Calculated properties

crystal  space group  case  theory  remark  electron capture barrier from Marcus theory (initial charge state +2) [eV]
HZO (HfZrO₄)  Pc, no. 7  C-on-O substitution (CO), at an O site coordinated by 2 Hf and 2 Zr (mean distance 2.19 Å), magnetic moment 0 μB in charge state +2 and 1 μB in charge state +1, metastable configuration in charge state +2  r²SCAN  one charge is never the lowest (negative U); such barriers missed their lab check, and real ones can be far lower  0.32